DFT results

crystal; system; theory; remark; result
aqueous equilibrium [CdCl3(H2O)3]⁻ ⇌ [CdCl3(OH)]²⁻ + 2 H2O + H⁺; -; r²SCAN-D4/SMD//B3LYP-D4 with no outer waters and a literature proton hydration energy; "the same calculation in ωB97M-V/SMD missed its lab check; the method's mean absolute error on like measurements is 4.0 log units"; dissociation constant (pKa, 25 °C) 11.1
the aqueous equilibrium [ScCl(H2O)7]²⁺ ⇌ [ScCl(OH)(H2O)4]⁺ + 2 H2O + H⁺; -; DLPNO-CCSD(T)/CBS//B3LYP-D4 plus ωB97M-V/SMD solvation with no outer waters and a literature proton hydration energy; "the same calculation in ωB97M-V/SMD missed its lab check; the method's mean absolute error on like measurements is 4.4 log units"; dissociation constant (pKa, 25 °C) -3.5
the aqueous equilibrium [Zr(C2H4NO2)(OH)3(H2O)] ⇌ [Zr(C2H4NO2)(OH)4]⁻ + H⁺; ligand, in any protonation state: glycinate; PBE0-D3(BJ)/SMD//B3LYP-D4 with 12 explicit outer waters; "the same calculation in ωB97M-V/SMD missed its lab check; the method's mean absolute error on like measurements is 2.2 log units"; dissociation constant (pKa, 25 °C) 7.0
the aqueous equilibrium [Pb(C2H3N3)(H2O)5]²⁺ ⇌ [Pb(C2H2N3)(H2O)4]⁺ + H2O + H⁺; ligand, in any protonation state: 1,2,4-triazole; ωB97M-V/SMD//B3LYP-D4 with 12 explicit outer waters; "this method missed its lab check; the method's mean absolute error on like measurements is 1.6 log units"; "dissociation constant (pKa, 25 °C) 9.1; standard Gibbs free energy change for the reaction at 25 °C 51.8 kJ mol⁻¹"
acid-base equilibrium Zn(CH₂N₅)(H₂O)₅⁺ = Zn(CH₂N₅)(OH)(H₂O)₂⁰ + 2 H₂O + H⁺ in aqueous medium; ligand, in any protonation state: 5-aminotetrazolate; ωB97M-V/SMD//B3LYP-D4 with 12 explicit outer waters; "this method missed its lab check; the method's mean absolute error on like measurements is 1.6 log units"; "dissociation constant (pKa, 25 °C) 8.6; standard Gibbs free energy change for the reaction at 25 °C 49.3 kJ mol⁻¹"
the aqueous equilibrium C5H10NO4⁺ ⇌ C5H9NO4 + H⁺; ligand, in any protonation state: L-glutamate; ωB97M-V/C-PCM//B3LYP-D4 with no outer waters and a literature proton hydration energy; the same calculation in ωB97M-V/SMD missed its lab check; dissociation constant (pKa, 25 °C) 1.0
formation of neutral [Zn(C₂H₆O₇P₂)(H₂O)₄] and H⁺ from the [Zn(C₂H₇O₇P₂)(H₂O)₄]⁺ cation in water; ligand, in any protonation state: 1-hydroxyethane-1,1-diphosphonate; PBE0-D3(BJ)/SMD//B3LYP-D4 with no outer waters and a literature proton hydration energy; "the same calculation in ωB97M-V/SMD missed its lab check; the method's mean absolute error on like measurements is 4.1 log units"; dissociation constant (pKa, 25 °C) 0.6
acid dissociation [Ru(OH)(H₂O)₅]²⁺ ⇌ [Ru(OH)₂(H₂O)₄]⁺ + H⁺ in water; -; PBE0-D3(BJ)/SMD//B3LYP-D4 with no outer waters and a literature proton hydration energy; "the same calculation in ωB97M-V/SMD missed its lab check; the method's mean absolute error on like measurements is 4.1 log units"; dissociation constant (pKa, 25 °C) 0.7
loss of H⁺ from the monoanion C₂H₇O₇P₂⁻ to form the dianion C₂H₆O₇P₂²⁻ in water; ligand, in any protonation state: 1-hydroxyethane-1,1-diphosphonate; DLPNO-CCSD(T)/CBS//B3LYP-D4 plus ωB97M-V/SMD solvation with no outer waters and a literature proton hydration energy; "the same calculation in ωB97M-V/SMD missed its lab check; the method's mean absolute error on like measurements is 3.2 log units"; dissociation constant (pKa, 25 °C) 6.6
acid dissociation [WO(C₆H₄O₂)(OH)₂(H₂O)] ⇌ [WO₂(C₆H₄O₂)(OH)(H₂O)]⁻ + H⁺ in water; ligand, in any protonation state: catecholate; LC-ωPBE-D3(BJ)/SMD//B3LYP-D4 with no outer waters and a literature proton hydration energy; "the same calculation in ωB97M-V/SMD missed its lab check; the method's mean absolute error on like measurements is 4.1 log units"; dissociation constant (pKa, 25 °C) 1.5
the aqueous equilibrium [GeF3(OH)2]⁻ + H2O ⇌ [GeF3(OH)3]²⁻ + H⁺; -; DLPNO-CCSD(T)/CBS//B3LYP-D4 plus ωB97M-V/SMD solvation with no outer waters and a literature proton hydration energy; "the same calculation in ωB97M-V/SMD missed its lab check; the method's mean absolute error on like measurements is 4.4 log units"; dissociation constant (pKa, 25 °C) 16.8
acid dissociation [Zn(C₄H₄O₆)(H₂O)₅] ⇌ [Zn(C₄H₄O₆)(OH)(H₂O)₄]⁻ + H⁺ in water; ligand, in any protonation state: L-tartrate; r²SCAN-D4/SMD//B3LYP-D4 with 12 explicit outer waters; "the same calculation in ωB97M-V/SMD missed its lab check; the method's mean absolute error on like measurements is 2.6 log units"; dissociation constant (pKa, 25 °C) 8.8
formation of neutral [Ni(C₃H₂O₄)(H₂O)₄] and H⁺ from the [Ni(C₃H₃O₄)(H₂O)₄]⁺ cation in water; ligand, in any protonation state: malonate; PBE0-D3(BJ)/SMD//B3LYP-D4 with no outer waters and a literature proton hydration energy; "the same calculation in ωB97M-V/SMD missed its lab check; the method's mean absolute error on like measurements is 4.1 log units"; dissociation constant (pKa, 25 °C) 2.1
acid dissociation [Ge(C₃H₂O₄)(OH)₃(H₂O)]⁻ ⇌ [Ge(C₃H₂O₄)(OH)₄]²⁻ + H⁺ in aqueous solution; ligand, in any protonation state: malonate; r²SCAN-D4/SMD//B3LYP-D4 with no outer waters and a literature proton hydration energy; "the same calculation in ωB97M-V/SMD missed its lab check; the method's mean absolute error on like measurements is 4.0 log units"; dissociation constant (pKa, 25 °C) 5.7
acid dissociation [NbO(OH)(H₂O)₄]²⁺ ⇌ [NbO(OH)₂(H₂O)₃]⁺ + H⁺ in water; -; PBE0-D3(BJ)/SMD//B3LYP-D4 with 12 explicit outer waters; "the same calculation in ωB97M-V/SMD missed its lab check; the method's mean absolute error on like measurements is 2.2 log units"; dissociation constant (pKa, 25 °C) -1.3
the aqueous equilibrium [WF5(OH)] ⇌ [WOF5]⁻ + H⁺; -; PBE0-D3(BJ)/SMD//B3LYP-D4 with no outer waters and a literature proton hydration energy; "the same calculation in ωB97M-V/SMD missed its lab check; the method's mean absolute error on like measurements is 4.1 log units"; dissociation constant (pKa, 25 °C) -15.7